Computed values

CsScO2 (P6_3/mmc, no. 194) by PBEsol → density 5.560 g/cm³, mean distance to the nearest neighbour 2.373 Å, lattice constant a 3.306 Å, lattice constant c 13.25 Å, mean distance from the Sc site to its 6 nearest neighbours 2.176 Å
Sr6Al4AsP7 (P1, no. 1) by r²SCAN → density 3.390 g/cm³, mean distance to the nearest neighbour 2.606 Å, lattice constant a 6.693 Å, lattice constant b 8.363 Å, lattice constant c 8.376 Å, mean distance from P to its 2 nearest neighbours 2.405 Å
YScCu4 (C2/m, no. 12) by PBEsol → density 6.785 g/cm³, mean distance to the nearest neighbour 2.648 Å, lattice constant a 8.915 Å, lattice constant b 3.386 Å, lattice constant c 6.708 Å, β of the conventional cell 110.3 °
SrHfO3 (R-3c, no. 167) by PBEsol → density 7.707 g/cm³, mean distance to the nearest neighbour 2.160 Å, lattice constant a 5.779 Å, lattice constant c 14.04 Å, mean distance from the Sr site to its 6 nearest neighbours 2.702 Å; vs experiment: SrHfO3 (perovskite): density 7.74 g/cm³ (from unit-cell volume)
ZrHf3C4 (Pmmm, no. 47) by PBEsol → density 11.34 g/cm³, mean distance to the nearest neighbour 2.306 Å, lattice constant a 3.269 Å, lattice constant b 4.623 Å, lattice constant c 6.537 Å, mean distance from the Hf site to its 6 nearest neighbours 2.309 Å
La2InFeO6 (R-3, no. 148) by HSE06 (remark: not the ground state) → density 6.925 g/cm³, mean distance to the nearest neighbour 2.097 Å, lattice constant a 5.747 Å, lattice constant c 13.69 Å, mean distance from the Fe site to its 6 nearest neighbours 2.016 Å
Na4Ba3SrAs4 (P-43m, no. 215) by r²SCAN → density 3.626 g/cm³, mean distance to the nearest neighbour 3.188 Å, lattice constant a 7.418 Å, mean distance from Sr to its 4 nearest neighbours 3.140 Å, mean distance from Ba to its 4 nearest neighbours 3.236 Å
Ba3Lu2S6 (I4/mmm, no. 139) by r²SCAN → density 4.908 g/cm³, mean distance to the nearest neighbour 2.698 Å, lattice constant a 5.076 Å, lattice constant c 25.06 Å, mean distance from the S site to its first shell of neighbours 2.568 Å
Nb3Ti2Mo4 (P-3m1, no. 164) by r²SCAN → density 8.507 g/cm³, mean distance to the nearest neighbour 2.671 Å, lattice constant a 4.560 Å, lattice constant c 8.218 Å, mean distance from the Ti site to its 14 nearest neighbours 2.955 Å
RaZrO3 (Pm-3m, no. 221) by r²SCAN → density 7.928 g/cm³, mean distance to the nearest neighbour 2.298 Å, lattice constant a 4.245 Å, mean distance from the Zr site to its 6 nearest neighbours 2.123 Å
MgHfGa2 (P4/mmm, no. 123) by r²SCAN → density 8.165 g/cm³, mean distance to the nearest neighbour 2.883 Å, lattice constant a 4.195 Å, lattice constant c 3.955 Å, mean distance from the Hf site to its 12 nearest neighbours 2.911 Å
LuScTa2O8 (P2, no. 3) by r²SCAN → density 8.102 g/cm³, mean distance to the nearest neighbour 1.966 Å, lattice constant a 4.919 Å, lattice constant b 5.714 Å, lattice constant c 5.180 Å, β of the conventional cell 92.49 °
Mg2Zn2S3Te (Cmmm, no. 65) by PBEsol → density 4.525 g/cm³, mean distance to the nearest neighbour 2.580 Å, lattice constant a 7.464 Å, lattice constant b 10.87 Å, lattice constant c 3.648 Å, mean distance from the Zn site to its 6 nearest neighbours 2.648 Å
In2Al5N4As3 (R3m, no. 160) by r²SCAN → density 4.745 g/cm³, mean distance to the nearest neighbour 2.099 Å, lattice constant a 3.137 Å, lattice constant c 79.48 Å, mean distance from the N site to its 4 nearest neighbours 1.950 Å
CdHgS2 (P3m1), 2 + 2 superlattice by r²SCAN → density 6.086 g/cm³, mean distance to the nearest neighbour 2.554 Å, lattice constant a 4.180 Å, lattice constant c 13.60 Å, mean distance from Cd to its 4 nearest neighbours 2.549 Å, mean distance from Hg to its 4 nearest neighbours 2.564 Å
Ca3Sc4O9 (R3) by r²SCAN → density 3.567 g/cm³, mean distance to the nearest neighbour 2.107 Å, lattice constant a 5.524 Å, lattice constant c 23.47 Å, mean distance from the Ca site to its first shell of neighbours 2.386 Å
AgAl3 (C2/c, no. 15) by r²SCAN → density 4.790 g/cm³, mean distance to the nearest neighbour 2.810 Å, lattice constant a 5.663 Å, lattice constant b 11.52 Å, lattice constant c 4.879 Å, β of the conventional cell 124.7 °
Ag2In2TeSe3 (C2, no. 5) by HSE06 → density 5.663 g/cm³, mean distance to the nearest neighbour 2.649 Å, lattice constant a 13.57 Å, lattice constant b 6.229 Å, lattice constant c 6.295 Å, β of the conventional cell 116.8 °
BiSb3S4Te2 (Pm, no. 6) by rVV10 → density 5.529 g/cm³, mean distance to the nearest neighbour 2.740 Å, lattice constant a 7.241 Å, lattice constant b 4.133 Å, lattice constant c 9.894 Å, β of the conventional cell 103.8 °
BaBe2PAs (I4mm, no. 107) by PBEsol → density 4.749 g/cm³, mean distance to the nearest neighbour 2.465 Å, lattice constant a 3.776 Å, lattice constant c 12.82 Å, mean distance from the Ba site to its 20 nearest neighbours 3.559 Å
Zn4PbGeO8 (F-43m, no. 216) by r²SCAN → density 7.043 g/cm³, mean distance to the nearest neighbour 1.959 Å, lattice constant a 8.578 Å, mean distance from the Pb site to its 4 nearest neighbours 2.047 Å
Ni2CuGa4 (I4/mmm) by r²SCAN → density 8.041 g/cm³, mean distance to the nearest neighbour 2.489 Å, lattice constant a 5.769 Å, lattice constant c 5.706 Å, mean distance from the Ga site to its 12 nearest neighbours 2.682 Å
InGa2BSb4 (Pm, no. 6) by r²SCAN → density 5.677 g/cm³, mean distance to the nearest neighbour 2.507 Å, lattice constant a 7.407 Å, lattice constant b 4.238 Å, lattice constant c 7.466 Å, β of the conventional cell 110.2 °
HfH2SeS (C2/m) by r²SCAN+D3(BJ) → density 4.851 g/cm³, mean distance to the nearest neighbour 1.847 Å, lattice constant a 18.00 Å, lattice constant b 3.695 Å, lattice constant c 6.388 Å, β of the conventional cell 110.0 °